Computed values

LAK ΔSCF on r²SCAN geometries run on low-density a-InGaZnO4 (ρ = 5.53 g/cm³), Zn atom (neighbours O at 1.89, 1.99 and 2.00 Å; H at 1.63 Å; nearest metal Zn at 2.77 Å; 1.63 Å from the defect) at interstitial H (charge -1; as H on metal; nearest metals Zn at 1.6 Å, Zn at 1.7 Å, Zn at 2.5 Å, Zn at 2.9 Å and Zn at 3.1 Å) (remark: not checked against measurements; a learned potential made the glass; usually not the lowest form at this charge; includes a lasting rearrangement of the glass; without the cell's charged background, about 0.2 eV higher per unit of positive charge) finished: E_B(Zn 2p) − ⟨E_B(Zn 2p, defect-free film)⟩ = 0.09 eV